Simulation summary

r²SCAN molecular dynamics gives one impact of a neutral 25 eV Ar atom on reconstructed amorphous SiO2 with F (incident along the normal, aimed at a point 0.1 Å from the highest atom, which is F, on a line that passes 0.10 Å from F 0.8 Å above the top and 1.02 Å from Si 0.4 Å below the top, slab at 0 K) (remark: one trajectory, not a mean; a learned potential made the glass) a closest-approach distance r_min of the projectile to any fluorine atom of 1.54 Å, a closest-approach distance r_min of the projectile to any oxygen atom of 2.68 Å and a closest-approach distance r_min of the projectile to any silicon atom of 2.68 Å.